DFT results

Fr₂CuCrS₄ (Fddd, #70) | r2SCAN+rVV10 | mean Bader effective charge Q_B of Fr: 0.84 e | mean Bader effective charge Q_B of Cu: 0.55 e | mean Bader effective charge Q_B of Cr: 1.34 e | mean Bader effective charge Q_B of S: -0.89 e
Ba₃HfIr₂O₉ (P6₃/mmc, #194) | r²SCAN | minimum iridium–oxygen bond distance d_min: 2.01 Å | minimum hafnium–oxygen bond distance d_min: 2.07 Å | minimum barium–oxygen bond distance d_min: 2.83 Å
NaTlCeS₃ (P2₁/m, #11) | r2SCAN+SOC | spin splitting of the valence band: 0.00 meV | linear-in-k valence-band spin-splitting parameter: 0.00 eV Å | conduction-band spin splitting: 0.00 meV | spin-splitting coefficient α_CB: 0.00 eV Å
PtZn₂In (P6₃/mmc, #194) | r²SCAN | Pt-5d N(E_F) per eV per Pt atom: 0.14 | Zn-3d N(E_F) per eV per Zn atom: 0.007 | In-5s N(E_F) per eV per In atom: 0.055 | In-5p N(E_F) per eV per In atom: 0.39
Bi₄MgO₈ (P1, #1) | r²SCAN | r2SCAN band gap without spin-orbit coupling: 1.50 eV
Ti₂Ru₃Ga (P3̄m1, #164) | r²SCAN | modulus of elasticity in shear: 102 GPa | E: 267 GPa | ν: 0.31 | D_calc: 9.23 g cm⁻³ | bulk modulus under hydrostatic loading: 231 GPa | universal anisotropy index A^U: 0.02
BaLaAg₂ (P2₁/m, #11) | r²SCAN | Ba-5d N(E_F) per eV per Ba atom: 1.02 | La-5d N(E_F) per eV per La atom: 1.58 | La-4f N(E_F) per eV per La atom: 0.14 | Ag-4d N(E_F) per eV per Ag atom: 0.037
C₇H₃ClN₄ (P2₁/c, #14) | r2SCAN+rVV10 | EFG tensor eigenvalue V_zz for Cl: 35.1 ×10²¹ V/m² | EFG asymmetry (Cl): 0.22 | Cl quadrupolar coupling magnitude: 69.3 MHz | position of the highest-frequency peak in the chlorine NQR spectrum: 34.9 MHz
gold diantimonide (Pnnm, #58) | r2SCAN+rVV10 | Au-5d N(E_F) per eV per Au atom: 0.17 | Sb-5s N(E_F) per eV per Sb atom: 0.076 | Sb-5p N(E_F) per eV per Sb atom: 0.46
SrAlSn₂ (P2₁/m, #11) | r²SCAN | E_f: -0.38 eV atom⁻¹
La₂Mg₃Sn₂ (C2/m, #12) | r²SCAN | Bader volume averaged over La sites: 27.8 Å³ | Bader volume averaged over Mg sites: 12.1 Å³ | Bader volume averaged over Sn sites: 47.8 Å³
ScNi₄Ga₂Al (R3̄m, #166) | r²SCAN (remark: metallic, and in good metals electrons carry most of the heat) | ratio of bulk modulus to shear modulus: 2.76 | longitudinal wave speed c_L: 5.54 km s⁻¹ | transverse wave speed c_T: 2.74 km s⁻¹ | average acoustic velocity: 3.07 km s⁻¹ | Debye temperature T_D: 393 K | minimum lattice thermal conductivity: 1.1 W/(m K)
Hf2TiNi2Pd2P4 (Pm) | r²SCAN | ε″ (interband, 3 eV): 13 | ε″ (interband, 5 eV): 8.7
CrMnPtGa (F4̄3m, #216) | r²SCAN | volume per atom: 14.4 Å3/atom
RbK₂Sn₂Br₇ (Imm2, #44) | r2SCAN+rVV10 | 5p-projected electron count per Sn site in the occupied bands: 1.6 | 4p-projected electron count per Br site in the occupied bands: 5.5 | Br 4p-band center vs. VBM (occupied states): -2.38 eV
AcBeBrF₄ (C2/m, #12) | r²SCAN | density-of-states mass of conduction electrons: 0.49 m_e | CB effective density of states at 300 K: 8.5e+18 cm^-3 | gap to the next-higher conduction band: 1.12 eV | hole eff. mass: 1.4 m_e | hole DOS effective mass: 7.6 m_e | effective density of states for holes at T = 300 K: 5.3e+20 cm^-3